{"compound": "Pca2₁ Hf0.5Zr0.5O2 with 6.25% La on cation sites, compensated by vacancies on 1.56% of O sites", "system": "(001) layer biaxially strained by +3%, one Hf15Zr15La2O63 quasirandom cell, no configurational averaging", "method": "PBEsol", "remark": "not checked against measurements", "lattice constant a [Å]": 5.429, "lattice constant b [Å]": 5.212, "lattice constant c [Å]": 5.018}
{"compound": "gaseous (cyclopentadienyl)tris(dimethylamido)titanium (TiCp(NMe2)3)", "system": "Ti atom (bonded to 3 N and 5 C), in the isolated-molecule limit", "method": "r²SCAN+rVV10", "shortest bond length Ti-N [Å]": 1.93, "longest bond length Ti-N [Å]": 1.94, "shortest bond length Ti-C [Å]": 2.40, "longest bond length Ti-C [Å]": 2.44}
{"compound": "monoclinic Ga2O3", "system": "Cu-for-Ga substitution (CuGa), charge 0, spin 1, on the Ga site with 6 O at a mean 2.00 Å, about Cs symmetry, nucleus: O with 2 Ga at 1.83 Å and 1 Cu at 1.94 Å, 1.94 Å from the atom with the most spin", "method": "r²SCAN on HSE06 geometries", "quadrupole coupling eQVzz/h of ¹⁷O [MHz]": 7.44, "net spin on the atom (in its Voronoi cell) [electrons]": 0.112}
{"compound": "a-InGaZnO4 cooled at a rate of 3 × 10¹² K/s", "system": "O atom (bonded to 1 In, 1 Ga and 2 Zn at 1.94 to 2.14 Å), quenched, defect-free, sample ID 8", "method": "LAK on r²SCAN geometries", "remark": "such values missed their lab check; a learned potential made the glass", "quadrupole coupling C_Q of ¹⁷O [MHz]": 2.17}
{"compound": "protonolysis reaction WF6(g) + N2H4(g) → W(NH2NH)F5(g) + HF(g)", "method": "PBE0-D3(BJ)//ωB97X-D3(BJ)", "remark": "the same calculation in ωB97M-V missed its lab check on transition metals' reaction enthalpies", "reaction enthalpy at 298 K [kJ/mol]": 4.9}
{"compound": "OH-terminated m-ZrO2(-111) (4.5 bridging OH nm⁻²)", "system": "S atom (bonded to H and C, and to Zr of the surface; donating an H bond to O) of intact adsorbed EtSH, surface concentration Γ = 0.75 nm⁻²", "method": "PBEsol ΔSCF on r²SCAN+rVV10 geometries", "remark": "its lab check passed, but had no case like this; at best metastable, as a reacted form is lower", "core-level S 2p3/2 binding energy (from the vacuum level of the adsorbate-free surface, calibrated to one measured line) [eV]": 168.14}
{"compound": "amorphous oxide with a metal composition of In:Ga:Zn = 4:1:1", "system": "O atom (bonded to 3 In and 1 Zn; 3.83 Å from the defect) at an O vacancy (charge 0; the missing O was bonded to 3 In and 1 Zn; nearest metals Zn at 1.9 Å, In at 2.0 Å, In at 2.1 Å, In at 2.3 Å and In at 3.7 Å)", "method": "r2SCAN", "remark": "not checked against measurements; a learned potential made the glass; it may ionize in a larger cell; with the core hole its sign may differ", "initial-state O 1s binding-energy shift (relative to its element's mean in the defect-free film) [eV]": 0.25, "initial-state O 1s binding-energy shift (relative to the same atom without the defect) [eV]": -0.18}
{"compound": "amorphous In-Ga oxide (In:Ga = 3:1)", "system": "defect-free, quenched sample 2", "method": "LAK ΔSCF on r²SCAN geometries", "remark": "such values missed their lab check; a learned potential made the glass", "change in the mean binding-energy difference O 1s less In 3d (relative to crystalline In2O3) [eV]": 0.01, "change in the mean binding-energy difference O 1s less Ga 2p (relative to crystalline β-Ga2O3) [eV]": -0.40}